Simulation summary

monoclinic HfO$_2$, sulfur incorporated on the oxygen sublattice next to aluminum incorporated on the hafnium sublattice, charge 0, spin 1/2, on the O site with 3 Hf at a mean 2.08 Å, about C1 symmetry, nucleus: S with 1 Al at 2.25 Å, 1 O at 2.28 Å and 3 Hf at 2.56 to 3.02 Å, part of the defect and with the most spin
functional: r2SCAN on HSE06 geometries
remark: this charge is never the stable one
³³S nuclear quadrupole coupling constant: -29.7 MHz
atomic spin population (Voronoi partitioning): 0.464 electrons

4H-SiC [P63mc], S on C's site next to vanadium (V, which isn't a vacancy) on Si's site, 4H polytype, charge +2, spin 1/2, on the quasi-cubic site of C and the quasi-cubic site of Si, about Cs symmetry, nucleus: S with 3 Si at 2.19 to 2.20 Å and 1 V at 2.38 Å, part of the defect, 2.38 Å from the atom with the most spin
functional: r2SCAN on HSE06 geometries
³³S nuclear quadrupole coupling constant: 4.30 MHz
atomic spin population (Voronoi partitioning): 0.007 electrons

alpha-quartz SiO$_2$, interstitial copper atom next to sulfur incorporated on the oxygen sublattice, charge 0, spin 1/2, about C1 symmetry, nucleus: S with 2 Si at 2.04 to 2.42 Å and 1 Cu at 2.22 Å, part of the defect, 2.22 Å from the atom with the most spin
functional: r2SCAN on HSE06 geometries
remark: this charge is never the stable one
³³S nuclear quadrupole coupling constant: 14.8 MHz
atomic spin population (Voronoi partitioning): 0.233 electrons